Crystal, Case, Functional, Remark, "Pairing energy (Zn_Ga⁻¹ + V_Ga⁻¹ + h⁺ ⇌ (Zn_Ga–V_Ga)⁻¹, energy cost of separating the pair) [eV]"
CuAu-I ordered InGaAs₂, "zinc–vacancy complex (Zn_Ga–V_Ga), an ordered alloy", HSE06, Zn_Ga–v_Ga(-1) can rearrange into a lower defect; Zn_Ga–v_Ga can rearrange into a lower defect; v_Ga can rearrange into a lower defect, 0.05